Au3Ag2Ba [P6/mmm, #191] by r²SCAN -> shear modulus of elasticity 15 GPa, E-modulus 43 GPa
SnMgLa2O6 [P21/c, #14] by r²SCAN -> shear modulus of elasticity 78 GPa, E-modulus 198 GPa
MgSnP2 [I-42d] by r²SCAN -> shear modulus of elasticity 29 GPa, E-modulus 76 GPa
AlAsO4 [I-4, #82] by r²SCAN -> shear modulus of elasticity 19 GPa, E-modulus 45 GPa
LiNaTe [Pnma, #62] by r²SCAN -> shear modulus of elasticity 17 GPa, E-modulus 42 GPa
AgBa [Pnma, #62] by r2SCAN+rVV10 -> shear modulus of elasticity 12 GPa, E-modulus 32 GPa
Ga3Dy [Pm-3m, #221] by r²SCAN -> shear modulus of elasticity 41 GPa, E-modulus 105 GPa
TiGe2O6 [P42/mnm, #136] by r2SCAN+U+rVV10 -> shear modulus of elasticity 138 GPa, E-modulus 350 GPa
Pd12HfLa3 [P4/mmm, #123] by r²SCAN -> shear modulus of elasticity 55 GPa, E-modulus 144 GPa
Ba2Ni2I [P-6m2] by r²SCAN -> shear modulus of elasticity 18 GPa, E-modulus 46 GPa
HgAuMg4 [Pmc21, #26] by r²SCAN -> shear modulus of elasticity 27 GPa, E-modulus 71 GPa
rhombohedral P by r2SCAN+rVV10 -> shear modulus of elasticity 66 GPa, E-modulus 149 GPa; vs measured: P (plastic crystal phase): shear modulus 1.8 GPa; P (white, I-43m): Young's modulus 4.61 GPa
Ru3Co4 [I4/mmm, #139] by r²SCAN -> shear modulus of elasticity 103 GPa, E-modulus 265 GPa
Ti3Zr2Pb5O15 [Cmm2, #35] by r²SCAN -> shear modulus of elasticity 49 GPa, E-modulus 127 GPa
Sn2Ni2Mg [Pmmn, #59] by r²SCAN -> shear modulus of elasticity 54 GPa, E-modulus 138 GPa
Ti8CN3 [Cmmm] by r²SCAN -> shear modulus of elasticity 131 GPa, E-modulus 325 GPa